{"formula": "Si vacancy near the interface of pseudomorphic Si0.5Ge0.5 on Si(001)", "case": "depth in Si0.5Ge0.5 = 2.1 Å relative to interface 1, first-shell neighbours 2×Ge, 2×Si", "xc": "TASK", "remark": "one site in one model; shallow levels aren't counted; a nearby site is lower; a lower state of another sort isn't counted", "most stable defect charge state with the Fermi energy at the valence-band maximum of Si0.5Ge0.5 [e]": 0.00, "most stable defect charge when the Fermi energy is at the bottom of the Si0.5Ge0.5 conduction band [e]": -2}
{"formula": "Si₂Ge-back-bonded Ge dangling bond near the interface of SiO2 with strain-free Si0.5Ge0.5(001)", "case": "0.5 Å from interface 2 on the Si0.5Ge0.5 side", "xc": "hybrid DFT (HSE06)", "remark": "one site in one model; shallow levels aren't counted", "most stable defect charge state with the Fermi energy at the valence-band maximum of Si0.5Ge0.5 [e]": 0.00, "most stable defect charge when the Fermi energy is at the bottom of the Si0.5Ge0.5 conduction band [e]": -1}
{"formula": "Si• with Ge, O and Si back bonds near the interface of HfO2/SiO2 on Si0.5Ge0.5(001) coherently strained to Si", "case": "0.4 Å into the Si0.5Ge0.5 from interface 4, lower (001) face of Si0.5Ge0.5 against SiO2", "xc": "TASK", "remark": "one site in one model; shallow levels aren't counted", "most stable defect charge state with the Fermi energy at the valence-band maximum of Si0.5Ge0.5 [e]": 0.00, "most stable defect charge when the Fermi energy is at the bottom of the Si0.5Ge0.5 conduction band [e]": -1}